1. tetragonal Ba2RuIrGe2 (space group No. 115): r2SCAN+rVV10 formation energy -0.59 eV/atom
2. In3TeSe3 (space group No. 166), random substitutional alloy: r2SCAN+rVV10 formation energy -0.58 eV/atom
3. CoxCr1−xSi (x = 0.5) (space group No. 198), random substitutional alloy: r²SCAN formation energy -0.28 eV/atom
4. NiMn2O6 (space group P-31m): r²SCAN formation energy -1.53 eV/atom
5. BAs1−xNx (x = 0.031) (space group No. 216), random substitutional alloy: r²SCAN formation energy -0.09 eV/atom
6. VxMn1−xO2 (x = 0.25) (space group No. 136), random substitutional alloy: r2SCAN+U formation energy -2.00 eV/atom
7. tetragonal HfZrAu (space group No. 107): r²SCAN formation energy -0.46 eV/atom
8. In0.75Dy0.25TaO4 (space group P2/c), random alloy: r²SCAN formation energy -2.86 eV/atom
9. Ta0.75V2.25B2 (space group P4/mbm), random alloy: r²SCAN formation energy -0.73 eV/atom
10. α-Cu3V2O8: r²SCAN formation energy -1.71 eV/atom
11. monoclinic Sc6CN2 (space group No. 12): r²SCAN formation energy -1.15 eV/atom
12. ZnSb2O4 (space group P42/mbc): r²SCAN formation energy -1.48 eV/atom
13. SnxHf1−xSe2 (x = 0.63) (space group No. 164), random substitutional alloy: r2SCAN+rVV10 formation energy -0.81 eV/atom
14. FeSi1−xRhx (x = 0.5) (space group No. 221), random substitutional alloy: r²SCAN (remark: The cell didn't keep the structure that is given, since its atoms moved up to 1.6 Å from their sites and it was strained by 10%, so its values are those of a distorted form) formation energy -0.19 eV/atom
15. tetragonal HfNb2Te2 (space group No. 139): r2SCAN+rVV10 formation energy -0.46 eV/atom
16. rhombohedral BiNi2Te2 (space group No. 166): r2SCAN+rVV10 formation energy -0.07 eV/atom
17. Hf0.5Zr1.5CuSb3 (space group P-4m2), random alloy: r²SCAN formation energy -0.49 eV/atom
18. ZrxCo1−xO2 (x = 0.938) (space group No. 14), random substitutional alloy: r²SCAN formation energy -3.54 eV/atom
19. monoclinic Sc6SeS5 (space group No. 12): r²SCAN formation energy -2.06 eV/atom
20. BaxSr1−xCu2O2 (x = 0.75) (space group No. 141), random substitutional alloy: r²SCAN formation energy -1.50 eV/atom
21. InxMo1−xN (x = 0.875) (space group No. 186), random substitutional alloy: r²SCAN formation energy -0.04 eV/atom
22. monoclinic Ni2Si(P2O7)2 (space group No. 15): r2SCAN+U formation energy -2.35 eV/atom
23. triclinic ReTcS4 (space group No. 2): r2SCAN+rVV10 formation energy -0.71 eV/atom
24. PtxTi1−xSe2 (x = 0.857) (space group No. 164), random substitutional alloy: r2SCAN+rVV10 formation energy -0.54 eV/atom